DFT results

According to HSE06 with spin–orbit coupling, positive charge carriers (holes) in beta-gallium oxyhydroxide (space group Pmn21, No. 31) has a S (900 K, doping 1e+18 cm⁻³) of 878 μV K⁻¹, a S (900 K, doping 1e+19 cm⁻³) of 680 μV K⁻¹, a S (900 K, doping 1e+20 cm⁻³) of 482 μV K⁻¹ and a S (900 K, doping 1e+21 cm⁻³) of 291 μV K⁻¹.
At the DFT-r2SCAN level, hexagonal PrRh3B2 (space group P6/mmm, No. 191) shows a SC gap with 4f magnetism ignored of 1.0 meV, a spread in the superconducting gap Δ (no 4f moments) of 73 %, a London penetration length excluding 4f moments of 54 nm, a SC coherence length (4f electrons treated as nonmagnetic) of 54 nm, an electronic specific heat coefficient γ including electron-phonon enhancement of 14 mJ/(K² mol of formula units) and a N(EF) for both spins of 0.54 per eV per atom.
At the r2SCAN+rVV10 level, GaI3 (space group P21/c) shows a mean vibrational wavenumber of the Ga sublattice of 166 cm-1 and a mean vibrational wavenumber of the I sublattice of 76 cm-1.
According to r2SCAN+U, rhombohedral Sr3V(BO3)3 (space group R-3, No. 148) (300 K) has a phonon frequency at 50% of cumulative κ_lat (grain size 100 nm) of 61 cm-1 and a phonon frequency at 90% of cumulative κ_lat (grain size 100 nm) of 193 cm-1.
At the r2SCAN+rVV10 level, rhombohedral ZnSnSbAs (space group R3m, No. 160) shows an E_f of -0.1 eV/atom.
According to DFT-r2SCAN, monoclinic WSb2O6 (space group P21, No. 4) has a root-mean-square displacement of oxygen atoms along a at 298 K of 0.094 Å, a b-axis RMS displacement of O at 298 K of 0.112 Å and an rms displacement of O along c at 298 K of 0.094 Å.
According to HSE06 with spin–orbit coupling, electrons as charge carriers in cubic Ca3Pb (space group Pm-3m, No. 221) has a S (600 K, doping 1e+18 cm⁻³) of -39 μV K⁻¹, a S (600 K, doping 1e+19 cm⁻³) of -40 μV K⁻¹, a S (600 K, doping 1e+20 cm⁻³) of -53 μV K⁻¹ and a S (600 K, doping 1e+21 cm⁻³) of -41 μV K⁻¹.
At the DFT-r2SCAN level, rhombohedral Ag6HfF12 (space group R-3, No. 148) (remark: without LO-TO splitting) shows a highest phonon wavenumber at q = 0 (without LO–TO splitting) of 591 cm-1.
According to DFT-r2SCAN, the Si 2p core level of Fe5Si2B (space group I4/mcm) (reference: silicon, in space group 227) has a binding energy relative to the Fermi level of 98.91 eV, a chemical shift of the core level of 0.12 eV, an initial-state contribution to the core-level shift of 0.31 eV and a screening contribution to the core-level shift of -0.19 eV.
According to HSE06 with spin–orbit coupling, positive charge carriers (holes) in monoclinic ZnBe2Se3 (space group Cc, No. 9) has a S (600 K, doping 1e+18 cm⁻³) of 596 μV K⁻¹, a S (600 K, doping 1e+19 cm⁻³) of 399 μV K⁻¹, a S (600 K, doping 1e+20 cm⁻³) of 213 μV K⁻¹ and a S (600 K, doping 1e+21 cm⁻³) of 84 μV K⁻¹.
At the DFT-r2SCAN level, BaTeF6 (space group Fdd2) shows a mean vibrational wavenumber of the Ba sublattice of 99 cm-1, a mean vibrational wavenumber of the Te sublattice of 189 cm-1 and a mean vibrational wavenumber of the F sublattice of 271 cm-1.
At the DFT-r2SCAN level, trigonal Pt2Al3 (space group P-3m1, No. 164) (300 K) shows a phonon frequency at which cumulative κ_lat reaches 50% of the total of 59 cm-1 and a phonon frequency at which cumulative κ_lat reaches 90% of the total of 110 cm-1.